Task: estimate the HSE06 with r²SCAN's spin-orbit shift result for the 2D heterostructure HfNBr/MoSi2N4.
Answer: calculated energy gap of MoSi2N4 2.396 eV and calculated energy gap of HfNBr 2.972 eV

Task: estimate the r2SCAN result for crystalline Zn on amorphous Al2O3 (remark: a learned potential made the glass).
Answer: vacuum WF of the gate electrode with the dielectric removed 4.352 eV and ideal work of separation with unrelaxed surfaces 0.693 J m-2

Task: estimate the a dielectric-dependent hybrid+SOC result for the β-(Al0.75Ga0.25)2O3–β-(Al0.25Ga0.75)2O3 heterointerface (substrate: β-(Al0.75Ga0.25)2O3(010)) (remark: this method failed a lab check: barrier for holes).
Answer: valence band step from β-(Al0.25Ga0.75)2O3 to β-(Al0.75Ga0.25)2O3 -0.240 eV

Q: What does r²SCAN+rVV10 with HSE06 band edges give for a Cu2HgSiTe4 (001)/Mg2Ge (110) stack?
A: The valence band step from Mg2Ge to Cu2HgSiTe4 is -0.49 eV and the conduction band step from Mg2Ge to Cu2HgSiTe4 is -0.22 eV.

Task: estimate the r²SCAN+rVV10 with HSE06 band edges result for a Ba3V2O8 (01-12)/Ba2NF (10-14) stack.
Answer: valence band step from Ba2NF to Ba3V2O8 -4.36 eV and conduction band step from Ba2NF to Ba3V2O8 -0.85 eV

Q: What does r²SCAN+rVV10 give for TaB2 (10-11) on a NiGe (001) substrate?
A: The interfacial work of separation is 2.19 J m-2, the shortest interatomic distance across the interface is 1.99 angstrom and the contact potential across the interface is -0.08 eV.

Task: estimate the r²SCAN+rVV10 result for the Bi (0001)/Ta2O5 (111) (B-type pentoxide type) interface.
Answer: interfacial distance 2.42 angstrom

Task: estimate the r2SCAN result for Te_As at the NiAl(001)/GaAs(001) interface (1.56 × 10¹⁴ atoms per square centimeter) (remark: the reference site may not be converged; a lone dopant may differ; an idealized interface; this method failed its lab check on Si and Ge).
Answer: segregation energy from bulk GaAs -1.16 eV

Task: estimate the r²SCAN+rVV10 result for SiTe2 (01-11) on a Hf3Te2 (001) substrate.
Answer: interfacial work of separation 0.36 J m-2, shortest interatomic distance across the interface 3.83 angstrom and contact potential across the interface 0.72 eV

Task: estimate the r²SCAN+rVV10 result for Fm-3m CoSi2(111) on I-42m Cu2CdSnTe4(001).
Answer: shortest interatomic distance across the interface 2.40 angstrom and interface dipole barrier 0.40 eV

Task: estimate the r²SCAN+rVV10 with HSE06 band edges result for Ti2AlN (0001)/GaTe (20-1) (remark: this method failed a lab check: a barrier's change between two metals on one substrate).
Answer: Φ_Bn 1.14 eV and Φ_Bp 0.51 eV

Q: What does r²SCAN+rVV10 give for LaLuO3 (001) on a RuAl (110) substrate (remark: this method missed its lab check)?
A: The film's static dielectric constant along the surface normal is 29.5.

Q: What does r²SCAN with HSE06 band edges give for Zr5Pb3 on Si (100) (remark: this method failed its lab check)?
A: The Φ_Bn is 0.26 eV and the Φ_Bp is 0.86 eV.

Task: estimate the r²SCAN+rVV10 result for TiAlN2 (001) [rock salt (100)] on a PtGe (011) substrate.
Answer: interfacial work of separation 2.17 J m-2, shortest interatomic distance across the interface 2.56 angstrom and contact potential across the interface -3.27 eV

Task: estimate the r²SCAN with HSE06 band edges result for HfRh on O-terminated diamond(111) (remark: this method failed its lab check).
Answer: Φ_Bn 3.21 eV and Φ_Bp 2.09 eV

Q: What does r²SCAN+rVV10 give for LiNbO3 (11-20) on a MgF2 (100) substrate?
A: The interfacial work of separation is 2.03 J m-2, the shortest interatomic distance across the interface is 1.84 angstrom and the interface dipole barrier is -0.46 eV.

Q: What does dielectric-dependent PBE0 give for the amorphous Ta0.8Mg0.2O1.6N0.4/GaN insulator-semiconductor interface (remark: a learned potential made the glass)?
A: The calculated insulator band gap is 4.448 eV.

Q: What does r2SCAN give for Rh2Si on Si (111), with P segregated at the interface?
A: The interfacial energy is 0.04 J m-2.

Task: estimate the r²SCAN with hybrid band edges result for amorphous Mg0.6Hf0.4O1.4 on monolayer MoS2 (remark: a learned potential made the glass; this method failed its lab check).
Answer: conduction band offset (Mg0.6Hf0.4O1.4 minus MoS2) 3.024 eV and valence band offset (barrier for holes from MoS2 into Mg0.6Hf0.4O1.4) 1.099 eV

Task: estimate the r²SCAN with HSE06 band edges result for PdSn3 on AlN (0001) (remark: this method failed its lab check).
Answer: Φ_Bn 2.29 eV and Φ_Bp 3.32 eV

Task: estimate the r²SCAN+rVV10 with HSE06 band edges result for NbRu (101)/HfS2 (0001) (remark: this method failed a lab check: a barrier's change between two metals on one substrate).
Answer: Φ_Bn 0.21 eV and Φ_Bp 1.63 eV

Q: What does r²SCAN+rVV10 with HSE06 band edges give for Ni (110)/LaYO3 (100) (remark: this method failed a lab check: a barrier's change between two metals on one substrate)?
A: The Φ_Bn is 2.74 eV and the Φ_Bp is 3.62 eV.

Q: What does r²SCAN+rVV10 give for RuAl (110) on a CoSi2 (110) substrate?
A: The interfacial work of separation is 4.51 J m-2, the shortest interatomic distance across the interface is 2.40 angstrom and the contact potential across the interface is -0.23 eV.

Task: estimate the r²SCAN with HSE06 band edges result for the largely disordered Cr3Tl/amorphous HfO2 interface, with 7 O/nm² at the interface (remark: a learned potential made the glass; doubtful).
Answer: Φ_Bp 3.555 eV